DFT results

[MACE-MPA-0 (machine-learned potential)] La2CuSi [P4/mmm]: formation enthalpy = -0.34 eV/atom
[LDA] AlGaIn₂O₆ [R3]: formation enthalpy = -2.33 eV/atom
[r²SCAN] zirconia [C2/m]: formation enthalpy = -3.71 eV/atom; vs observed: ZrO2 (phase not stated): formation enthalpy -1097 kJ/mol (298 K)
[PBEsol] Li4GeO4 [Cmcm]: formation enthalpy = -1.99 eV/atom
[PBE+D3(BJ)] As4P3I3 [Cm], sheet, 1 layer: formation enthalpy = 0.01 eV/atom
[PET-OMat-S (machine-learned potential)] Al₆VY [I4mm]: formation enthalpy = -0.26 eV/atom
[PET-OMAD-S+D3(BJ) (machine-learned potential)] MoSSeTe₂W [Pmn2₁]: formation enthalpy = -0.48 eV/atom
[optB88-vdW] cubic cesium tin chloride [Pm3̄m]: formation enthalpy = -1.67 eV/atom